* monoclinic CaCu₂Sn₂ (C2/m, #12): PBEsol lowest zone-center optical phonon frequency (negative if imaginary) 97.64 cm^-1
* rhombohedral Ga₃Al₄P₆As (R3m, #160), in the Ga₃Al₄P₆Sb lattice: HSEsol+SOC computed bandgap 1.7 eV
* tetragonal ordered Ta₂.₅Nb₀.₅Si (P-4m2, #115): AM05 mean atomic volume 16 Å³/atom
* cubic MgYAuGa (F-43m, #216), uniaxially strained by +2% along [110]: MACE-MPA-0 (machine-learned potential) mean atomic volume 21 Å³/atom
* monoclinic Lu₂Ge₂O₇ (C2/m, #12): HSE06 effective mass of electrons 0.40 mₑ
* trigonal NaFeO₆Br (P312, #149), in the NaFeO₆I lattice: HSE06 computed bandgap 2.6 eV
* Ra2SrSe3 (Immm): PET-MAD-S 1.6+D3(BJ) (machine-learned potential) mean atomic volume 36 Å³/atom
* gurimite (Ba₃V₂O₈), uniaxially strained by +1.5% along [1-100]: r2SCAN+D3(BJ)-ATM+SOC computed E_g^dir 4.348 eV; vs expt.: unstrained Ba3V2O8 (rhombohedral, R-3m): optical gap = 4.0 eV (fundamental absorption boundary, optical absorption)